* ordered PtSe₀.₅S₀.₅ [P4̄m2, #115]: G0W0@r2SCAN (with r2SCAN's spin-orbit coupling added) computed lowest direct G₀W₀ quasiparticle gap including SOC 1.10 eV, computed ΔEg (direct minus fundamental, SOC-corrected G0W0) 0.00 eV
* HfNbO₄ [C2/m, #12]: G0W0@r2SCAN (with r2SCAN's spin-orbit coupling added) computed lowest direct G₀W₀ quasiparticle gap including SOC 1.95 eV, computed ΔEg (direct minus fundamental, SOC-corrected G0W0) 0.19 eV
* Hg3In2Se6 [R3]: G0W0@r2SCAN (with r2SCAN's spin-orbit coupling added) computed lowest direct G₀W₀ quasiparticle gap including SOC 0.93 eV, computed ΔEg (direct minus fundamental, SOC-corrected G0W0) 0.00 eV
* beta-lithium beryllium silicate: G0W0@r2SCAN computed lowest direct G₀W₀ quasiparticle gap including SOC 10.14 eV, computed ΔEg (direct minus fundamental, SOC-corrected G0W0) 0.30 eV
* CsTe4Se2 [P1]: G0W0@r2SCAN (with r2SCAN's spin-orbit coupling added) computed lowest direct G₀W₀ quasiparticle gap including SOC 1.40 eV, computed ΔEg (direct minus fundamental, SOC-corrected G0W0) 0.16 eV
* Cd₅In₂Se₈ [I4̄m2, #119]: G0W0@r2SCAN (with r2SCAN's spin-orbit coupling added) computed lowest direct G₀W₀ quasiparticle gap including SOC 1.81 eV, computed ΔEg (direct minus fundamental, SOC-corrected G0W0) 0.00 eV
* MgCd4Te5 [P3m1]: G0W0@r2SCAN (with r2SCAN's spin-orbit coupling added) computed lowest direct G₀W₀ quasiparticle gap including SOC 1.73 eV, computed ΔEg (direct minus fundamental, SOC-corrected G0W0) 0.00 eV
* Sb₂N₅F₁₁ [C2/c, #15]: G0W0@r2SCAN (with r2SCAN's spin-orbit coupling added) computed lowest direct G₀W₀ quasiparticle gap including SOC 8.66 eV, computed ΔEg (direct minus fundamental, SOC-corrected G0W0) 0.03 eV
* TlIn₃Se₄ [I422, #97]: G0W0@r2SCAN (with r2SCAN's spin-orbit coupling added) computed lowest direct G₀W₀ quasiparticle gap including SOC 1.07 eV, computed ΔEg (direct minus fundamental, SOC-corrected G0W0) 0.00 eV
* Pb₃TiO₅ [P1, #1]: G0W0@r2SCAN (with r2SCAN's spin-orbit coupling added) computed lowest direct G₀W₀ quasiparticle gap including SOC 3.81 eV, computed ΔEg (direct minus fundamental, SOC-corrected G0W0) 0.07 eV
* Li₂HfSe₂S [Immm, #71]: G0W0@r2SCAN (with r2SCAN's spin-orbit coupling added) computed lowest direct G₀W₀ quasiparticle gap including SOC 2.34 eV, computed ΔEg (direct minus fundamental, SOC-corrected G0W0) 0.45 eV
* CaNbO4 [P-1]: G0W0@r2SCAN (with r2SCAN's spin-orbit coupling added) computed lowest direct G₀W₀ quasiparticle gap including SOC 5.40 eV, computed ΔEg (direct minus fundamental, SOC-corrected G0W0) 0.05 eV